DFT results

According to PBE, YScO3 (space group P3m1) (remark: doubtful: it includes the strain energy of another functional's geometry) has a formation energy of -3.46 eV per atom.

According to r²SCAN, aluminum orthotantalate (space group P-4m2, #115) has a formation energy of -3.01 eV per atom.

According to r²SCAN, CuAlMo2Se8 (space group P2, #3) has a formation energy of -0.34 eV per atom.

In experiments on SiO2 (alpha, P3121), the formation enthalpy is -910.94 kJ/mol (298 K). At the PBE level, orthorhombic tridymite (silicon(IV) oxide) (space group C2221, #20) (remark: doubtful: it includes the strain energy of another functional's geometry) shows a formation energy of -2.77 eV per atom.

According to PBEsol, MnFe2 (space group C2/m, #12) has a formation energy of -0.01 eV per atom.

At the RPBE level, SnZrO3 (space group P4mm, #99) shows a formation energy of -2.29 eV per atom.

At the PBE level, Au2SnBi (space group P-6m2, #187) (remark: doubtful: it includes the strain energy of another functional's geometry) shows a formation energy of -0.09 eV per atom.

At the PBE+D3(BJ) level, InGaSe2 (space group P63mc, #186) shows a formation energy of -0.50 eV per atom.